Calculated properties

Crystal & Space group & System & Functional & Remark & Result & experimental value \\
\hline
HfZr$_2$ & No. 191 & - & hybrid DFT (HSE06) & - & computed electronic band gap 0.00 eV & HfZr2 (phase not stated): band gap 0 eV (a metal, no gap) \\
Mo$_3$RuCo$_2$Si$_3$ & No. 156 & - & r²SCAN+rVV10 & doubtful: it includes the strain energy of another functional's geometry & formation energy from the elements -0.04 eV atom⁻¹ & - \\
(10-10) FeCo$_5$ surface & No. 164 & 6.8 Å film & hybrid DFT (HSE06) & doubtful: the cells may differ in a second way, such as a distortion that only some of them made, so their differences needn't come from the stated change & N(E) within ~0.2 eV of E$_F$ 0.248 states/eV per atom; spin polarization near the Fermi level -15.79 %; largest on-site spin moment 3.126 μ_B & - \\
IrPt$_8$ & No. 139 & - & DFT (r2SCAN) & - & lattice constant a 8.345 angstrom; lattice constant c 3.921 angstrom; ρ 21.32 g cm⁻³; average nearest-neighbor distance 2.760 angstrom; minimum nearest-neighbour distance 2.754 angstrom & - \\
Pt2Si & I4/mmm & Sb substituting for Pt, 25% Sb & OFR2 & - & N(E) within ~0.4 eV of E$_F$ 0.411 states/eV per atom & - \\
Pt$_2$Pd$_6$AsP & No. 8 & - & N12 & - & formation energy from the elements -0.38 eV atom⁻¹ & - \\
germanium monosulfide & - & two-dimensional structure & DFT (r2SCAN) & doubtful & valence band maximum below the vacuum level 6.73 eV & - \\
beta-silicon nitride & - & - & DFT (PBEsol) & - & average electron effective mass 0.49 mₑ & Si3N4 (amorphous): electron mass 0.5 m_e (film, approximate value) \\
TiTaFeCo & No. 216 & neutral point defect Ta$_{Co}$, 32-atom cell & PBEsol+DMFT & - & largest paramagnetic-state d-shell local moment at long times 0.822 μ_B; maximum instantaneous local moment of a d shell 1.763 μ_B & - \\
BaMnWO$_6$ & No. 149 & neutral point defect v$_{O}$, 27-atom cell, from the pure elements & hybrid DFT (HSE06) & - & defect formation energy 1.69 eV & - \\
Z phase (TaCrN) & - & (110)-oriented surface, 8.5 Å film & DFT (r2SCAN) & - & average nearest-neighbor distance 2.074 angstrom; film thickness measured between the outermost atomic centers 6.705 angstrom; minimum nearest-neighbour distance 2.047 angstrom & - \\
K$_2$NbRuO$_6$ & No. 225 & point defect N$_{O}$, 1 in 24 & DFT (PBEsol) & - & N(E) within ~0.4 eV of E$_F$ 0.422 states/eV per atom & - \\
Ba$_3$Cu$_2$O$_5$ & - & (010) surface slab, about 8 Å thick (on the ordered crystal's own axes), with Pb for the outermost Ba & hybrid DFT (HSE06) & - & largest on-site spin moment 0.401 μ_B & - \\
Pd$_4$CrCu$_{11}$ & No. 40 & far pair & DFT (r2SCAN) & - & N(E) within ~0.4 eV of E$_F$ 0.386 states/eV per atom; pair association energy (negative favors association) -0.014 eV & - \\
(100) Pd$_6$SnTe$_2$ surface & No. 107 & 6.0 Å film & DFT (r2SCAN) & - & N(E) within ~0.2 eV of E$_F$ 0.500 states/eV per atom & - \\
Zr3Ti3Ge2P & P-62m & W substituting for Ti, 1 in 9 & DFT (PBEsol) & - & ΔE$_{sub}$ 1.24 eV & - \\